{"formula": "SiO2(101) (α-cristobalite, 4.9 single silanols/nm²)", "case": "band of the rock of CH3 bonded to Si (mixed with the antisymmetric Si-C stretch of CH3 bonded to Si; the 2nd highest in wavenumber of 3 such; 2 modes per cell) at the reacting site before the step O-SiMe3* + Al2Me6 → O-Al2Me5* + SiMe4 (earlier: SiMe3(NMe2) binds at O-H and loses NMe2 as HNMe2), 1.6 nm² supercell", "xc": "r2SCAN+rVV10", "remark": "such values missed their lab check in r2SCAN+rVV10", "intensity-weighted band center in the harmonic approximation [cm-1]": 764, "harmonic frequency ω of the deuterated analog (D for H) [cm-1]": 621}